Computed values

- clean Si(100)-p(2×2) with buckled dimers vs. amorphous Al₂O₃ with 7.2 OH/nm², initial uptake of methylsilane with no inhibitor, precursor partial pressure 10 Pa: transition-state theory on rev-vdW-DF2//r2SCAN+rVV10 (no better than guessing on published processes) (remark: this method missed its lab check on sticking probabilities; first steps on ideal surfaces, not a film's selectivity; one patch of a glass that a learned potential made; the limits are for a further step that takes 1 s or no time; the slab has a lower form; this approach missed its lab check on selectivity; uptake on Al2O3 may be too high; uptake on bare Si may be too low) lower bound for the base-10 logarithm of the ratio of uptake rates on clean, unterminated Si versus Al₂O₃ at 600 °C 2.9, upper limit at 600 °C of log10(uptake rate on bare Si / uptake rate on Al₂O₃) 4.5